One Xe atom in a-SiCN:H (21 at.% H, Si46N32C26H28) (at one cell's bottleneck, in a ring of 10 Si, 6 C and 4 N atoms, centred 1.83 Å from the nearest atom of the undisturbed glass, closest contact Xe to H 2.49 Å, at the transition state) was studied in r²SCAN+rVV10 (remark: the glass is a bond-switching model), where its harmonic vibrational frequency of the guest's highest mode with the glass atoms frozen equals 140 cm⁻¹ and its 2nd highest harmonic frequency from the guest-only partial Hessian equals 70 cm⁻¹.

Within r²SCAN+rVV10, one H2O molecule in SnO2 in the amorphous state (at rest in the deepest energy well of a single cell, centered 1.99 Å from the closest atom of the undisturbed matrix, with a closest contact of 1.45 Å between H and O) (remark: a learned potential made the glass; for the intact gas, which may also react with the glass) is found to have a harmonic vibrational frequency of the guest's highest mode with the glass atoms frozen of 3070 cm⁻¹, a 2nd highest harmonic frequency from the guest-only partial Hessian of 2620 cm⁻¹, a 3rd highest harmonic vibrational wavenumber of the guest in the rigid glass of 1660 cm⁻¹, a 4th highest guest harmonic frequency in the frozen-host approximation of 1160 cm⁻¹, a 5th highest guest harmonic frequency in the frozen-host approximation of 960 cm⁻¹ and a 6th highest guest harmonic frequency in the frozen-host approximation of 840 cm⁻¹.

One Ne atom in amorphous Y2Si2O7 (at one cell's bottleneck, in a ring of 2 Y, 2 Si and 4 O atoms, centred 1.53 Å from the nearest atom of the undisturbed glass, closest contact Ne to O 2.32 Å, at the transition state) was studied in r²SCAN+rVV10 (remark: a learned potential made the glass; bonds of the glass change), where its harmonic vibrational frequency of the guest's highest mode with the glass atoms frozen equals 390 cm⁻¹ and its 2nd highest harmonic frequency from the guest-only partial Hessian equals 310 cm⁻¹.

Within r²SCAN+rVV10, one CH4 molecule in GeS2 in the amorphous state (at the saddle point of the hop through one cell's limiting aperture, centered 2.02 Å from the closest atom of the undeformed glass, nearest contact H–S 2.69 Å) (remark: a learned potential made the glass; the top is approximate, as no saddle converged) is found to have a 7th highest guest harmonic frequency in the frozen-host approximation of 1320 cm⁻¹, a 8th highest guest harmonic frequency in the frozen-host approximation of 1300 cm⁻¹, a 9th highest guest harmonic frequency in the frozen-host approximation of 1290 cm⁻¹, a 10th highest guest harmonic frequency in the frozen-host approximation of 300 cm⁻¹, a 11th highest guest harmonic frequency in the frozen-host approximation of 260 cm⁻¹ and a 12th highest guest harmonic frequency in the frozen-host approximation of 230 cm⁻¹.

One H2O molecule in amorphous Nb2O5 (at one cell's lowest site, centred 2.34 Å from the nearest atom of the undisturbed glass, closest contact H to O 1.72 Å, at rest) was studied in r²SCAN+rVV10 (remark: a learned potential made the glass; for the intact gas, which may also react with the glass), where its 7th highest guest harmonic frequency in the frozen-host approximation equals 450 cm⁻¹, its 8th highest guest harmonic frequency in the frozen-host approximation equals 220 cm⁻¹ and its 9th highest guest harmonic frequency in the frozen-host approximation equals 140 cm⁻¹.

Within r²SCAN+rVV10, one H2O molecule in MgSiO3 in the amorphous state (at the saddle point of the hop through one cell's limiting aperture, centered 1.51 Å from the closest atom of the undeformed glass, nearest contact H–O 1.69 Å) (remark: a learned potential made the glass; for the intact gas, which may also react with the glass; the gas reacts beyond the saddle; one of the path's saddles is unconfirmed, so the barrier may be too low; a lower path may be missing; the top is approximate, as no saddle converged) is found to have a harmonic vibrational frequency of the guest's highest mode with the glass atoms frozen of 3430 cm⁻¹, a 2nd highest harmonic frequency from the guest-only partial Hessian of 3120 cm⁻¹, a 3rd highest harmonic vibrational wavenumber of the guest in the rigid glass of 1600 cm⁻¹, a 4th highest guest harmonic frequency in the frozen-host approximation of 1170 cm⁻¹, a 5th highest guest harmonic frequency in the frozen-host approximation of 960 cm⁻¹ and a 6th highest guest harmonic frequency in the frozen-host approximation of 520 cm⁻¹.

Within r²SCAN+rVV10, one H2 molecule in CaMgSi2O6 in the amorphous state (at rest in the deepest energy well of a single cell, centered 2.6 Å from the closest atom of the undisturbed matrix, with a closest contact of 2.42 Å between H and O) (remark: a learned potential made the glass) is found to have a harmonic vibrational frequency of the guest's highest mode with the glass atoms frozen of 4240 cm⁻¹, a 2nd highest harmonic frequency from the guest-only partial Hessian of 670 cm⁻¹, a 3rd highest harmonic vibrational wavenumber of the guest in the rigid glass of 380 cm⁻¹, a 4th highest guest harmonic frequency in the frozen-host approximation of 330 cm⁻¹, a 5th highest guest harmonic frequency in the frozen-host approximation of 210 cm⁻¹ and a 6th highest guest harmonic frequency in the frozen-host approximation of 150 cm⁻¹.

One H2O molecule in LaAlO3 in the amorphous state (at rest in the deepest energy well of a single cell, centered 2.28 Å from the closest atom of the undisturbed matrix, with a closest contact of 1.51 Å between H and O) was studied in r²SCAN+rVV10 (remark: a learned potential made the glass; for the intact gas, which may also react with the glass; a structure isn't fully relaxed), where its 7th highest guest harmonic frequency in the frozen-host approximation equals 350 cm⁻¹, its 8th highest guest harmonic frequency in the frozen-host approximation equals 320 cm⁻¹ and its 9th highest guest harmonic frequency in the frozen-host approximation equals 180 cm⁻¹.

Within r²SCAN+rVV10, one He atom in TiSi2O6 in the amorphous state (at rest in the deepest energy well of a single cell, centered 2.87 Å from the closest atom of the undisturbed matrix, with a closest contact of 3.11 Å between He and O) (remark: a learned potential made the glass; bonds of the glass change; counted from a lower form of the glass) is found to have a harmonic vibrational frequency of the guest's highest mode with the glass atoms frozen of 100 cm⁻¹, a 2nd highest harmonic frequency from the guest-only partial Hessian of 70 cm⁻¹ and a 3rd highest harmonic vibrational wavenumber of the guest in the rigid glass of 70 cm⁻¹.